Computed values

## Bi<sub>2</sub>ScS<sub>4</sub>Cl (space group #12)
HISS results
computed E<sub>g</sub>^dir: 3.270 eV

## Hf-Pd-Au compound HfPd<sub>2</sub>Au (space group #123), (110) surface plane, 9.7-Å-thick slab
BLYP results
computed energy gap: 0.00 eV

## Rh-Pt compound RhPt (space group #141)
r²SCAN results
V/N: 14.5 Å3/atom

## Nb4Sn3 (space group I4/mmm), (101) surface, 10.6 Å film
rev-vdW-DF2 results
near-Fermi-level density of states (DOS, window half-width ≈ 0.2 eV): 0.757 states/eV per atom

## BaSrSi3 (space group Amm2)
r²SCAN results
V/N: 26.2 Å3/atom

## AgLiSO<sub>4</sub> (space group #82), Hg atom occupying an Ag lattice site, 1/5 substitution
HSE06 results
computed largest spacing between adjacent energy levels near the Fermi level: 2.113 eV
computed HOMO-LUMO gap: 1.436 eV
net μ<sub>spin</sub> per cell: 1 μB
maximum spin magnetic moment on a single atom: 0.491 μB

## Ru<sub>2</sub>SbAsS<sub>2</sub> (space group #4)
evGW@r2SCAN results
computed energy gap: 1.61 eV

## Cs<sub>2</sub>NaVO<sub>4</sub> (cesium sodium vanadium oxide) (space group #11), (010) surface plane, 6.1-Å-thick slab
HSE03+SOC results
electron affinity: 0.91 eV